Calculated properties

Q: What does r2SCAN give for a Fe_Si center in 3C-SiC (lowest-energy configuration for each charge state) (remark: the spin is unsure; not checked against measurements)?
A: The lowest principal value of the elastic dipole tensor for q = +1, E_F = E_VBM (positive = expansive) is -0.4 eV, the median eigenvalue of P_ij for q = +1 and E_F = E_v (positive = lattice expansion) is -0.4 eV and the elastic dipole tensor, max. principal value (q = +1, E_F at VBM, > 0 for expansion) is 1.2 eV.

Q: What does HSE06 give for La on Hf's site in monoclinic HfO2 (P21/c) (in its lowest form at each charge) (remark: not checked against measurements)?
A: The lowest principal value of the elastic dipole tensor for q = -1, E_F = E_VBM (positive = expansive) is 14.1 eV, the median eigenvalue of P_ij for q = -1 and E_F = E_v (positive = lattice expansion) is 19.6 eV and the elastic dipole tensor, max. principal value (q = -1, E_F at VBM, > 0 for expansion) is 25.4 eV.